{"compound": "carborundum (SiC)", "space_group": "F4̄3m, cubic", "system": "interstitial Na at the coherent twin boundary on (111), twinned by rotation, not reflection, net charge +1", "method": "r2SCAN", "Q_Bader(Na), lowest-energy fault site [e]": 0.75, "d_min(Na–X) at the minimum-energy site in the fault, X = any neighbouring atom [Å]": 2.088, "net atomic charge of Na from Bader analysis, far from the fault [e]": 0.73, "nearest-neighbor distance of Na far from the fault [Å]": 1.988}